First-principles data

Q: What does r²SCAN give for TiWRuIr (No. 99)?
A: The formation enthalpy is -0.23 eV/atom.

Task: estimate the MACE-MPA-0 (machine-learned potential) result for Ta2CSi (No. 25).
Answer: formation enthalpy -0.18 eV/atom

Task: estimate the r²SCAN result for LiCu2P2 (I4/mmm).
Answer: formation enthalpy -0.39 eV/atom

Q: What does PET-OMAD-S (machine-learned potential) give for YPtP (No. 216)?
A: The formation enthalpy is -1.08 eV/atom.

Task: estimate the PET-OMat-S (machine-learned potential) result for B2NP (No. 156).
Answer: formation enthalpy -0.28 eV/atom

Task: estimate the GGA-PBE result for half-Heusler HfPtGe (No. 216) (remark: doubtful: it includes the strain energy of another functional's geometry).
Answer: formation enthalpy -0.98 eV/atom

Task: estimate the DFT-LDA result for NiAg2Al (No. 216).
Answer: formation enthalpy -0.08 eV/atom

Q: What does GGA-PBE give for Zr3Si (No. 221) (remark: doubtful: it includes the strain energy of another functional's geometry)?
A: The formation enthalpy is -0.36 eV/atom.
In the lab, Zr3Si (P42/n) shows a formation enthalpy of -52 kcal/mol (single crystal, 298.15 K).

Q: What does DFT-LDA give for Hf3ZrN4 (No. 123)?
A: The formation enthalpy is -2.16 eV/atom.

Q: What does GGA-PBE give for SiTaC2 (No. 166)?
A: The formation enthalpy is 0.11 eV/atom.

Q: What does GGA-PBEsol give for Li2AgGe (No. 216)?
A: The formation enthalpy is -0.34 eV/atom.

Q: What does rev-vdW-DF2 give for ZrMoNb2N4 (P-6m2) (remark: doubtful: it includes the strain energy of another functional's geometry)?
A: The formation enthalpy is -1.18 eV/atom.

Q: What does r²SCAN give for TiNbCu2 (No. 187)?
A: The formation enthalpy is 0.21 eV/atom.

Task: estimate the GGA-PBEsol result for KScO2 (No. 166).
Answer: formation enthalpy -2.86 eV/atom

Q: What does GGA-PBE give for RuCoAl2 (No. 123)?
A: The formation enthalpy is -0.60 eV/atom.

Q: What does GGA-PBEsol give for Al2PAs (No. 160)?
A: The formation enthalpy is -0.50 eV/atom.